Os replacing Ti in rutile titanium dioxide (charge -1, spin 1/2, about C2h symmetry, nucleus: Os with 6 O at 2.00 to 2.06 Å, part of the defect and with the most spin) was studied in r2SCAN on HSE06 geometries (remark: transition-metal guests' couplings missed their lab check; the orbital term is left out, and may be large; the isotropic part lacks core polarization; in a test radical the isotropic part was over 25% off the all-electron value), where its ¹⁸⁹Os hyperfine anisotropy (A∥ − A_iso)/2 equals -64.8 MHz.
Os on In's site in bixbyite In2O3 (space group Ia-3) (charge +2, spin 3/2, on the In site with 6 O at a mean 2.18 Å, about S6 symmetry, nucleus: Os with 6 O at 1.97 to 1.98 Å, part of the defect and with the most spin) was studied in DFT-HSE06 (remark: transition-metal guests' couplings missed their lab check; the orbital term is left out, and may be large; the isotropic part lacks core polarization; in a test radical the isotropic part was over 25% off the all-electron value), where its ¹⁸⁹Os hyperfine anisotropy (A∥ − A_iso)/2 equals 2.80 MHz.